Calculated properties

- Fe9ZnAl17 (I4mm): DFT (r2SCAN) highest magnetic moment on any atom 1.08 μB, magnetic polarization J 0.00 T, absolute value of the spin polarization at EF 0.00 %, FM stabilisation energy against the most favourable competing order -22 meV per magnetic atom
- Cu5FeRh6O13 (P2_1): r2SCAN+U highest magnetic moment on any atom 3.79 μB, magnetic polarization J 0.00 T, FM stabilisation energy against the most favourable competing order -163 meV per magnetic atom